rev-vdW-DF2 gives Ir(hfac)(CO)2 adsorbed on Ir(211) precovered with 4.4 Al per nm² (1.82 nm² cell, hfac: hexafluoroacetylacetonate) (remark: it may split as it lands) a shortest adsorbate-surface Ir-Ir bond length of 2.64 Å, a closest C(ads)–Ir(surf) contact of 1.98 Å, a closest O(ads)–Al(surf) contact of 1.87 Å, a longest Ir-C bond length in the adsorbate of 2.14 Å, a longest C-O bond length in the adsorbate of 1.44 Å and a longest C-C bond length in the adsorbate of 1.55 Å.